First-principles data

hafnium disilicide [Cmcm], freestanding 1.82 nm thick membrane with (001) surface orientation, made, 10 atomic layers by RPBE on rescaled r2SCAN geometries (remark: not checked against measurements) -> E − E_bulk per atom at 0 K 0.144 eV/atom, surface excess energy based on nominal area at 0 K 1.27 J/m²